Computed values

Within B3LYP-D4/C-PCM, the aqueous cleavage of the Si-O bond of SiF2-O in the ring SiF2O(SiH2O)4 (a cluster model of SiO2) by HF with H3O⁺ (3 more waters included explicitly, 1 mol dm⁻³ etchant with its components already associated, proceeds associatively) (remark: this method missed its lab check) is found to have a Gibbs energy rise at 25 °C (between the two points that set ωB97M-V's barrier) of 55.7 kJ/mol.
Within r2SCAN+rVV10, bis(ethylcyclopentadienyl)ruthenium adsorbed on a full inhibitor layer of bis(dimethylamino)dimethylsilane (bound by SiMe2(NMe2)2 + H* → SiC4H12N* + C2H7N; 2.0 per nm²), less one molecule per cell, on a-TiO$_{2}$ with a surface OH coverage of 4.1 per nm² (A = 1.46 nm² per cell) (remark: one patch of a glass that a learned potential made) is found to have a shortest distance from the molecule's Ru to the surface's H of 2.63 Å, a height of the precursor's Ru above the undisturbed layer's top heavy atom of 0.4 Å and a net Bader charge of the adsorbed molecule of 0.06 e.
Within transition-state theory on HSE06-D3(BJ)//r2SCAN+rVV10, the reaction Mo(C6H6)2 → Mo(C6H6)* + C6H6 on hydroxylated ($\bar{1}$11) surface of monoclinic ZrO$_{2}$, with 4.5 bridging OH groups per nm² (10 Pa gas pressure, 1.33 nm² cell) (remark: r2SCAN+rVV10 missed its lab check on sticking probabilities; a lower path may exist; a structure isn't fully relaxed; from a constrained structure, not a true saddle; with estimated vibrations) is found to have a log10 of the reaction probability per collision (250 °C) of -16.5.
Within HSE06 on r2SCAN+rVV10 geometries, wurtzite AlN with Gd on 33.3% of the cation sites (stress-free, one quasi-random Al32Gd16N48 cell, lowest unconstrained path found for polarization reversal in 48 formula units) (remark: 4f levels left out) is found to have a theoretical band gap (at the transition state) of 3.57 eV.
Within scalar-relativistic MP2, an isolated pair of neutral Cr and In atoms (lowest electronic state found, spin-unrestricted) (remark: unlike r2SCAN's) is found to have a net number of unpaired spins (0.3 Å apart) of 1, a net number of unpaired spins (1.4 Å apart) of 7, a net number of unpaired spins (1.6 Å apart) of 7, a net number of unpaired spins (1.8 Å apart) of 7 and a net number of unpaired spins (2 Å apart) of 7.
Within a mean-field microkinetic model on RPBE//rev-vdW-DF2 (worse than guessing on published processes), thermal ALD of Ni2Si on Ni-terminated δ-Ni2Si(100) (axes b < a < c) from NiCp(NO), then SiH3CH3 (doses: 10 Pa for 2 s then 100 Pa for 10 s, with 5 s purges) (remark: this model missed its lab check; the precursor already loosens a ligand as it lands; the model has no sink for the precursor's carbon, so any that stays limits growth; saturation is unsure, as dense layers rebuild the surface; no growth of Ni2Si, with solid C favoured; that may be false, as this functional puts deposition too far uphill; not yet steady) is found to have a net Ni growth per cycle (100 °C) of 0.00 atoms/nm² and a net Si growth per cycle (100 °C) of 0.00 atoms/nm².
the W-terminated WC-type WC(0001) / bcc W(110) junction (layers bottom-up, 14:15 surface cells, max. strain 1.4%, close-packed directions parallel) was studied in LAK + Landauer transport (remark: the same calculation in r2SCAN missed its lab check on sharp joins of pure metals; an idealized interface; sensitive to the cell, as the crystal has few channels), where its specific resistance equals 7.98 fΩ m², its mean electron reflection probability (incident from the lower WC) equals 50.9 %, its mean electron reflection probability (incident from the upper W) equals 87.9 % and its Landauer conductance per area equals 0.08699 ×10¹⁵ S/m².
SiCl4 adsorbed on Si-terminated PtSi(011) (axes b < a < c) precovered with 15.8 Si per nm² (in-plane cell area 1.58 nm²) was studied in rev-vdW-DF2 (remark: the search may have missed a lower arrangement of the layer), where its net Bader charge on the adsorbate equals -0.04 e, its work function change on adsorption equals -0.11 eV and its highest harmonic wavenumber of the adsorbate equals 593 cm-1.
The metal atom (of those within 4 Å) whose 1s level changes most at interstitial H (charge +1) in amorphous InGaZnO4 of low density (4.75 g/cm³) was studied in r2SCAN ΔSCF (remark: not checked against measurements; a learned potential made the glass; some sites aren't minima in HSE06; some sites include a lasting rearrangement of the glass), where its scatter (1σ) of the core-level Zn 2p binding-energy shift (over 11 sites where that is Zn) equals 0.32 eV.
Within hybrid DFT (HSE06), O vacancy near the amorphous HfO$_{2}$/amorphous In$_{3}$GaZn$_{2}$O$_{8}$ interface (at a depth of 0.5 Å in amorphous In$_{3}$GaZn$_{2}$O$_{8}$ from interface 2) (remark: one site in one model; shallow levels aren't counted; the defect moves or rebonds away from this site; a lower structure may be missing) is found to have a stable charge across the gap of amorphous In3GaZn2O8 of 2 e.
[ZnCl$_{2}$(OH)(H$_{2}$O)]- (solvent: water) (tetrahedrally coordinated, S = 0 state) was studied in B3LYP-D4/C-PCM with no outer waters, where its highest harmonic wavenumber equals 3818 cm-1.
Within B3LYP-D4/C-PCM, transition state 3 for aqueous-phase rupture of the Si–N bond by H$_{3}$PO$_{4}$ in a Si(NH$_{2}$)$_{2}$F-NHSiH$_{3}$ cluster representing silicon nitride (2 further explicit waters, etchant at 1 mol/L, associative path; at this point: Si-O forms) is found to have a Si-N distance (bond to the leaving group) of 1.709 Å, a magnitude of the imaginary frequency of 79 cm-1, a Si-O distance (forming bond) of 2.830 Å and an angle between the forming bond and the bond to the leaving group of 179 degrees.
Within r2SCAN+rVV10, a 5-layer stack of MoS2 in AbA BcB CaC BcB CaC stacking (sites lettered from the bottom, anions in capitals) (remark: not checked against measurements) is found to have a mean electrostatic potential at layer 5's atoms minus layer 4's (from the bottom) of -61.6 mV and an electron transfer upward from layer 4 to layer 5 of 1.81 ×10¹² cm⁻².
Within RPBE-D3//r2SCAN+rVV10, AlCl₃ adsorption on clean P4_2/mnm SnO₂(110) (not dissociated, surface concentration 0.78E14 cm-2) (remark: not checked against measurements; partly dissociated, with a bond stretched by over 18%; depends on the slab's thickness; counts from the monomer, though the vapour can be largely dimers) is found to have an adsorption energy (negative if bound) of -2.68 eV.
a Ga dangling bond (backed by three N) near the interface of SiO2 on the polar faces of GaN (0.7 Å into the GaN from interface 1, the Ga face, (0001), of GaN against SiO2, total charge 0, reaction: Ga• + H2O → Ga-OH + H) was studied in r2SCAN + harmonic transition-state theory (remark: one path at one site in one model; the released atom ends up bonded, not free; may include a change elsewhere in the stack; only H's modes are counted; no tunnelling; not checked against measurements), where its kinetic isotope effect on the forward rate, hydrogen over deuterium (at 125 °C) equals 7.7 and its kinetic isotope effect on the forward rate, hydrogen over deuterium (at 400 °C) equals 3.2.
The reaction Ru(tmm)(CO)3 → Ru(tmm)(CO)2* + CO* (Ru(tmm)(CO)3 = tricarbonyl(trimethylenemethane)ruthenium) at a full inhibitor layer of aniline (bound by aniline → C6H6N* + ½ H2; 4.5 per nm²) on clean (100) surface of TiN (10 Pa gas pressure, 1.78 nm² cell) was studied in transition-state theory on optB88-vdW//r2SCAN+rVV10 (remark: not checked against measurements; from a constrained structure, not a true saddle; its electronic state is in doubt; the inhibitors move aside, over an unknown barrier; with estimated vibrations), where its Arrhenius activation energy of the reaction from the adsorbed state (250 °C) equals 4.63 eV, its log10 of the rate constant of the reaction from the adsorbed state in s⁻¹ (250 °C) equals -33.3 and its log10 of the reaction probability per collision (250 °C) equals -46.8.
The recoil ejection of Mo from the surface of initially bare Mo(110), then modified (added H: 3.6 per nm²) (kick along the outward normal to the Mo atom, which has 10 Mo-Mo and 1 Mo-H bonds to the surface and lies 1.07 Å below the highest atom, 0.84 nm² cell at 0 K) was studied in DFT (r2SCAN), where its mean length of its Mo-Mo bonds to the surface (before the kick) equals 2.86 Å, its length of its Mo-H bond to the surface (before the kick) equals 2.02 Å, its Bader charge of the kicked Mo (before the kick) equals 0.08 e, its mean Bader charge of the H bonded to it (before the kick) equals -0.45 e and its mean Bader charge of the Mo bonded to it (before the kick) equals 0.05 e.
The nearest metal to an H on metal at an O vacancy holding two H (charge 0) in amorphous In$_{2}$O$_{3}$ was studied in DFT (r2SCAN) (remark: such values missed their lab check, which had only other elements; a learned potential made the glass; some sites aren't minima in HSE06; some sites include a lasting rearrangement of the glass), where its size of the quadrupole coupling C_Q of ¹¹⁵In (mean over 8 sites where that is In) equals 268 MHz, its size of the quadrupole coupling C_Q of ¹¹⁵In (lowest of 8 sites where that is In) equals 141 MHz, its size of the quadrupole coupling C_Q of ¹¹⁵In (highest of 8 sites where that is In) equals 465 MHz and its scatter (1σ) of the size of the quadrupole coupling C_Q of ¹¹⁵In (over 8 sites where that is In) equals 97 MHz.
Within PBEsol on HSE06 geometries, a vacancy of Si in 4H-SiC (P63mc) (4H polytype, charge -3, spin 1/2, on the quasi-cubic site of Si, about Cs symmetry, nucleus: C with 4 Si at 1.88 to 1.90 Å, 2.99 Å from the atom with the most spin, mean of 2 alike) (remark: a mean over unlike nuclei or directions) is found to have an isotropic ¹³C hyperfine coupling a of 3.49 MHz, an axial ¹³C hyperfine coupling b (A∥ = a + 2b) of 1.17 MHz and a net spin on the atom (in its Voronoi cell) of 0.008 electrons.
gaseous GaMe(NHMe) (name: methyl(methylamido)gallium) was studied in ωB97M-V//ωB97X-D3(BJ), where its change in the cation's energy on relaxing from the neutral's geometry equals -1.24 eV and its change in the anion's energy on relaxing from the neutral's geometry equals -0.42 eV.
Within LAK on r2SCAN geometries, a Zn atom (bonded to 4 O; 2.24 Å from the defect) at interstitial H (charge +1; as a hydroxyl; nearest metals Zn at 2.2 Å, Ga at 2.4 Å, In at 2.5 Å, In at 2.8 Å and In at 2.9 Å) in amorphous In-Ga-Zn oxide (In:Ga:Zn = 5:1:3) (remark: such values missed their lab check; a learned potential made the glass) is found to have a quadrupole coupling C_Q of ⁶⁷Zn of 19.7 MHz.
A Zn atom (bonded to 5 O; 2.26 Å from the defect) at interstitial H (charge +1; as a hydroxyl; nearest metals Zn at 2.3 Å, Zn at 2.4 Å, Zn at 2.4 Å, In at 2.5 Å and Ga at 3.0 Å) in amorphous In-Ga-Zn oxide (In:Ga:Zn = 4:2:3) was studied in LAK on r2SCAN geometries (remark: such values missed their lab check; a learned potential made the glass), where its quadrupole coupling C_Q of ⁶⁷Zn equals 10.2 MHz.
Within rev-vdW-DF2, the decomposition of CNH$_{2}$* into CNH* and H* over Ni/Si-terminated NiSi(010) (lattice constants ordered b < a < c) (remark: not checked against measurements) is found to have a reaction energy (each species adsorbed separately) of 0.15 eV.
Within ωB97X-D3(BJ), the reaction of Al(CH$_{3}$)$_{2}$Cl with N$_{2}$H$_{4}$ to form Al(NH$_{2}$NH)(CH$_{3}$)Cl and CH$_{4}$ in the gas phase is found to have an activation entropy at 298 K and 1 bar (from separated reactants, singlet path) of -170.6 J/(mol K) and a zero-point contribution to the activation enthalpy (from separated reactants, singlet path) of -3.8 kJ/mol.
a B1-MgO/B1-BeO (110) superlattice (7 and 1 cation planes in turn, stress-free, space group Pm, pseudocubic axes a ≤ b) was studied in DFT (PBEsol) (remark: the same calculation in r2SCAN+rVV10 missed its lab check), where its soft-mode frequency along a equals 401 cm-1, its soft-mode frequency along b equals 401 cm-1, its soft-mode frequency along c equals 363 cm-1, its soft-mode share of the ionic permittivity along a equals 0.16, its soft-mode share of the ionic permittivity along b equals 0.16 and its soft-mode share of the ionic permittivity along c equals 0.13.
An O atom (bonded to 2 In and 2 Ga at 1.95 to 2.28 Å) in amorphous indium gallium oxide with an atomic In:Ga ratio of 1:5 (defect-free, melt-quenched sample 1) was studied in HSE06 on r2SCAN geometries (remark: such values missed their lab check; a learned potential made the glass; the sign means little, as η is near 1), where its quadrupole coupling C_Q of ¹⁷O equals -2.08 MHz.
An O atom (bonded to 1 In, 1 Ga and 1 Zn at 1.87 to 2.15 Å) in amorphous In-Ga-Zn oxide (In:Ga:Zn = 2:2:1) (defect-free, quenched sample 8) was studied in r2SCAN with semicore states (remark: such values missed their lab check; a learned potential made the glass), where its quadrupole coupling C_Q of ¹⁷O equals 4.97 MHz.
Within LAK + defect scattering theory, a phosphorus-on-silicon substitution (P$_\text{Si}$) in tetragonal MoSi$_{2}$ (molybdenum disilicide) (I4/mmm) (remark: not checked against measurements; only the initial slope, as a whole at.% may add far less; may not be converged with the cell's size) is found to have a residual resistivity in the dilute limit (averaged over directions) of 20.2 μΩ cm per at.%.
An O atom (bonded to 3 Zn; to 1 In and 3 Zn without the defect; 2.88 Å from the defect) at interstitial H (charge -1; as a hydroxyl; nearest metals In at 2.3 Å, Zn at 2.4 Å, Zn at 2.5 Å, Zn at 2.5 Å and Zn at 2.6 Å) in amorphous indium zinc oxide with an atomic In:Zn ratio of 1:5 was studied in DFT (r2SCAN) (remark: not checked against measurements; a learned potential made the glass; metals trap two of the electrons, and in HSE06 such forms are almost never as stable as charge +1; without the cell's charged background, about 0.2 eV higher per unit of positive charge; with the core hole its sign may differ), where its initial-state O 1s binding-energy shift (relative to its element's mean in the defect-free film) equals -0.02 eV and its initial-state O 1s binding-energy shift (relative to the same atom without the defect) equals -0.47 eV.
3L MoSe$_{2}$/WSe$_{2}$/WSe$_{2}$ (bottom → top, AbA BaB AcA) (stacking notation starts at the bottom, capitals mark anions, common in-plane lattice imposed on the layers) was studied in r2SCAN+rVV10 (remark: not checked against measurements), where its electron transfer upward from layer 1 to layer 2 equals -1.15 ×10¹² cm⁻² and its electron transfer upward from layer 2 to layer 3 equals 1.48 ×10¹² cm⁻².
Within ωB97X-D3(BJ), gaseous Ru(CO)4(NH3)⁺ (doublet, cation of: amminetetracarbonylruthenium) is found to have a zero-point energy of 1.986 eV.
Within CCSD(T)//ωB97X-D3(BJ), the reaction GaCl$_{2}$(g) + e⁻ → GaCl⁺(g) + Cl(g) + 2e⁻ (remark: not checked against measurements) is found to have a thermochemical threshold energy at 0 K of 11.89 eV.